Computed values

ZrTe₂ [#12] was studied in r2SCAN+rVV10, where its interband ε2 at 0.5 eV equals 7.3, its interband ε2 at 0.75 eV equals 11, its interband ε2 at 1 eV equals 9.8, its interband ε2 at 1.25 eV equals 11, its interband ε2 at 1.5 eV equals 11 and its interband ε2 at 2 eV equals 10.

Ca₂AgIn [#51] was studied in r2SCAN, where its interband ε2 at 3 eV equals 7.0 and its interband ε2 at 5 eV equals 3.9.